When an O vacancy near the SiO$_{2}$/4H-SiC(11$\bar{2}$0) interface (site in the amorphous SiO$_{2}$ film, 4.7 Å off interface 2, CN = 2 (Si)) is calculated with TASK (remark: one site in one model; not converged with the cell's size; the same calculation in HSE06 missed its lab check), the thermodynamic charge-state transition energy (+2/0) measured from the valence band top of 4H-SiC is 0.43 eV.